Simulation summary

With HSE06, we obtain for cobalt at an interstitial site (Co_i) in corundum (Al2O3) (0 charge state, S = 1/2, symmetry close to C1) (remark: this charge is never the stable one) a total aluminum spin population of -0.11 electrons, a total cobalt spin population of 1.12 electrons and a total oxygen spin population of 0.00 electrons.

With HSE06, we obtain for the hydrogen-zinc pair (H_i–Zn_Al) in wurtzite AlN (#186) (q = +1, S = 1/2, approximate Cs symmetry) a total aluminum spin population of 0.00 electrons, a total hydrogen spin population of 0.00 electrons, a total nitrogen spin population of 0.95 electrons and a total zinc spin population of 0.05 electrons.